Simulation summary

1. MgTi [P4/nmm], (101) surface, 13.7 Å film: SCAN+rVV10 (remark: doubtful: it includes the strain energy of another functional's geometry) γ_surf 1.56 J/m2
2. monoclinic HfNb2Si2C5 [Cm, No. 8]: LDA electronic DOS in a window of about ±0.4 eV centered on the Fermi energy 0.352 states/eV per atom
3. MgZn3Se3Te [R3m]: HISS+SOC calculated band gap 1.67 eV
4. Mg9Si5 [P63/m], Cu substituting for Mg (11-fold site), 1 in 18: MS-PBEl (remark: doubtful: it includes the strain energy of another functional's geometry) substitutional energy 1.06 eV